| Compound | Space group | Functional | Result |
|---|---|---|---|
| NaVF3 | Pnma | HSE06 | theoretical E<sub>g</sub> (direct) 3.61 eV |
| KMoSe2 | Fd-3m | PBE | magnetic moment per atom 0.00 μB per atom |
| trigonal Nb<sub>3</sub>TeI<sub>4</sub>Br<sub>3</sub> | P3m1, #156 | HSE06 | theoretical E<sub>g</sub> (direct) 1.46 eV |
| monoclinic CsUNbO<sub>6</sub> | P2<sub>1</sub>/c, #14 | r²SCAN+U | ρ 5.42 g cm⁻³; energy above the convex hull of competing phases -24 meV atom⁻¹ |